DFT results

compound & space group & observed & theory & remark & formation energy [eV/atom] \\
\hline
rock-salt hafnium nitride & - & formation enthalpy -88.2 kcal/mol (B1, 298 K) & PBE & doubtful: it includes the strain energy of another functional's geometry & -1.71 \\
NiAuSn$_6$Bi$_2$ & C2 & - & PBEsol & - & -0.10 \\